DFT results

formula & case & theory & remark & result \\
\hline
clean tungsten (110) surface & reaction Hf(MeCp)2Me(OMe) → C14H19HfO* + H* (by C-H scission; Hf(MeCp)2Me(OMe) = methoxo(methyl)bis(methylcyclopentadienyl)hafnium) at a full inhibitor layer of pyridine (bound by pyridine → C5H4N* + ½ H2; 4.7 per nm²), less one molecule per cell,, 1.48 nm² periodic slab model & r2SCAN+rVV10 & the reference layer relaxed to a lower form & reacting C-H distance at the transition state 1.69 Å; reacting H-W distance at the transition state 2.79 Å; reacting C-W distance at the transition state 2.72 Å \\
bare Ru(0001) & reaction HfCp(NMe2)3 → C11H22HfN3* + H* (by C-H scission; HfCp(NMe2)3 = (cyclopentadienyl)tris(dimethylamido)hafnium) at a full inhibitor layer of butanal (bound by butanal → C4H7O* + ½ H2; 3.8 per nm²), 1.57 nm² cell & r2SCAN+rVV10 & an unconfirmed saddle & reacting C-H distance at the transition state 1.81 Å; reacting H-Ru distance at the transition state 1.79 Å; reacting C-Ru distance at the transition state 3.52 Å \\
clean copper (111) surface & reaction Ru(EtCp)2 → C14H17Ru* + H* (by C-H scission; Ru(EtCp)2 = bis(ethylcyclopentadienyl)ruthenium) at a full inhibitor layer of HCOOH (bound by HCOOH → CHO2* + ½ H2; 6.7 per nm²), 1.48 nm² periodic slab model & r2SCAN+rVV10 & an unconfirmed saddle; the inhibitors move aside, over an unknown barrier & reacting C-H distance at the transition state 1.90 Å; reacting H-Cu distance at the transition state 1.56 Å; reacting C-Cu distance at the transition state 2.13 Å \\